Ag<sub>3</sub>TeF<sub>8</sub> (space group C222) was studied in r²SCAN, where its crystal density equals 4.48 g/cm3.

plutonium diboride (space group P6/mmm) was studied in r²SCAN, where its crystal density equals 12.5 g/cm3. When PuB2 (P6/mmm) is measured, the density is 12.81 g/cm³ (hexagonal, theoretical density).

Within r²SCAN, Ta<sub>2</sub>CrMn (space group Fm-3m) is found to have a crystal density of 13.5 g/cm3.

Within r²SCAN, Ba4YIr3O12 (space group C2/m) is found to have a crystal density of 7.98 g/cm3.

ordered HgSe<sub>0.5</sub>S<sub>0.5</sub> (space group P-4m2) was studied in r2SCAN+rVV10, where its crystal density equals 7.80 g/cm3.

Within r²SCAN, MgMoO4 (space group I41/amd) is found to have a crystal density of 4.08 g/cm3.

Within r²SCAN, InSe<sub>2</sub> (space group Cmcm) is found to have a crystal density of 6.11 g/cm3.

Within r²SCAN, Ba<sub>2</sub>(HF)<sub>3</sub>(AsF<sub>6</sub>)(BF<sub>4</sub>)<sub>2</sub>F (space group P6<sub>3</sub>/mmc) is found to have a crystal density of 3.29 g/cm3.

Within r2SCAN+rVV10, Na<sub>5</sub>AgAs<sub>2</sub> (space group P6<sub>3</sub>/mmc) (remark: elastically unstable) is found to have a crystal density of 3.13 g/cm3.

Within r²SCAN, Ti<sub>3</sub>Rh<sub>4</sub>Cu (space group R-3m) (remark: elastically unstable) is found to have a crystal density of 9.08 g/cm3.

Within r²SCAN, Sr<sub>2</sub>In<sub>7</sub>Si (space group P-4m2) is found to have a crystal density of 5.90 g/cm3.

Within r²SCAN, La<sub>2</sub>Ir<sub>4</sub>BiSb<sub>3</sub> (space group P-4m2) is found to have a crystal density of 12 g/cm3.

Sc<sub>2</sub>Mg<sub>3</sub>Cu<sub>2</sub> (space group Cmmm) was studied in r²SCAN (remark: elastically unstable), where its crystal density equals 3.49 g/cm3.

Within r²SCAN, Sr<sub>4</sub>GaSn (space group C2/c) is found to have a crystal density of 3.68 g/cm3.

Sc<sub>3</sub>Zr<sub>3</sub>FeTe<sub>2</sub> (space group P-62m) was studied in r²SCAN, where its crystal density equals 6.09 g/cm3.

CrNb<sub>2</sub>O<sub>6</sub> (space group C2/m) was studied in r2SCAN+U, where its crystal density equals 4.94 g/cm3.

Within r²SCAN, Au<sub>2</sub>In<sub>2</sub>Bi (space group Cmc2<sub>1</sub>) (remark: elastically unstable) is found to have a crystal density of 11.7 g/cm3.

Ca<sub>2</sub>Ni<sub>3</sub>PdSb<sub>4</sub> (space group P-4m2) was studied in r²SCAN, where its crystal density equals 6.93 g/cm3.

K2CuCl4·2H2O (space group P42/mnm) was studied in r²SCAN, where its crystal density equals 2.44 g/cm3. Experimentally, it has a density of 2.392 g/cm³.

Cr(NH3)4ICl2 (space group C2/m) was studied in r2SCAN+U+rVV10, where its crystal density equals 2.29 g/cm3.

AgZnCo<sub>2</sub>F<sub>8</sub> (space group Cmmm) was studied in r2SCAN+U, where its crystal density equals 4.99 g/cm3.

Within r²SCAN, Sr<sub>2</sub>MgAu<sub>4</sub>Sn<sub>3</sub> (space group P-4m2) is found to have a crystal density of 9.06 g/cm3.

lead titanium oxide (space group Imma) was studied in r²SCAN, where its crystal density equals 8.26 g/cm3. In experiments on PbTiO3 (P4mm), the density is 7.9 g/cm³ (single crystal).

Within r²SCAN, Sr2NiRh3Sb4 (space group P-4m2) is found to have a crystal density of 7.80 g/cm3.